Computed values

* a-InGaZnO4 obtained at a quenching rate of 270 K ps⁻¹, In atom (bonded to 6 O; 3.79 Å from the defect) at an O vacancy (charge +2; the missing O was bonded to 1 In and 3 Zn; nearest metals Zn at 1.9 Å, Zn at 2.1 Å, In at 2.6 Å, Zn at 2.9 Å and Ga at 3.3 Å): r2SCAN (remark: such values missed their lab check, which had only other elements; a learned potential made the glass; includes a lasting rearrangement of the glass; the sign means little, as η is near 1) quadrupole coupling C_Q of ¹¹⁵In 203 MHz, field-gradient asymmetry η 0.98